- NiAs-type ScTe, Ti-on-Sc substitution, 1 out of 18: HSE total magnetic moment per cell 2.195 Bohr magnetons, maximum spin magnetic moment on a single atom 1.605 Bohr magnetons
- PtSn2S6 [C2/m], sheet, 2-layer stack: r2SCAN+D3(BJ)+SOC electron affinity χ 4.86 eV
- In2GeSTe2 [I4mm], (110)-oriented surface, 8.9 Å thick layer: r2SCAN+SOC (remark: doubtful: the cell's symmetry or starting geometry may have kept it from a lower structure) electronic DOS in a window of about ±0.2 eV centered on the Fermi energy 0.356 states/eV per atom
- YBaNO [Pca21]: HSE lattice parameter along the a axis 7.114 Å, cell length b 8.439 Å, lattice constant c 5.570 Å, density 5.090 g/cc, average distance from each atom to its closest neighbor 2.331 Å, separation of the closest pair of atoms 2.234 Å
- NbIr [P4/mmm], Ca substituting for Nb, 1 in 16: GGA-PBEsol (remark: doubtful) energy of substitution 2.01 eV
- Zn2SiO4 [I-42d], C substituting for Si, 1 in 8: BEEF-vdW (remark: doubtful: it includes the strain energy of another functional's geometry) energy of substitution 5.94 eV
- Nb3TaIn4O16 [C2]: MACE-MPA-0 (machine-learned potential) G_Hill 59.11 GPa, aggregate Young's modulus Y (VRH) 156.5 GPa, largest normal-mode wavenumber at the simulation cell's Brillouin-zone center 794.1 cm-1, energy of mixing ΔE_mix (reference states: InTaO4 and InNbO4, both in space group C2) 0.320 meV atom⁻¹, Hill-averaged Poisson ratio 0.324, polycrystalline longitudinal sound velocity 5.934 km/s
- PtCa2O4 [Pbam], neutral vacant O site (next to 4 Ca and 1 Pt), 28-atom host supercell: r2SCAN0 calculated maximum gap around the Fermi energy 3.264 eV, calculated E_gap (HOMO-LUMO) 3.264 eV
- Zn2InPN4 [Pmn21], Fe substituting for Zn, 1 in 8: r²SCAN calculated E_gap (HOMO-LUMO) 0.193 eV
- Zn2AgY3 [P4/mmm]: r2SCAN+D3(BJ)-ATM mean atomic volume 22.7 Å³/atom
- U2N2Te [P-3m1], neutral vacant U site, 30-atom host supercell: GGA-PBEsol electronic DOS in a window of about ±0.4 eV centered on the Fermi energy 1.647 states/eV per atom, DOS spin polarization near E_F 69.87 %, total magnetic moment per cell 17.34 Bohr magnetons, maximum spin magnetic moment on a single atom 1.341 Bohr magnetons
- MnCo4Ga5 [P4/mmm]: GGA-PBEsol enthalpy of formation -0.29 eV/atom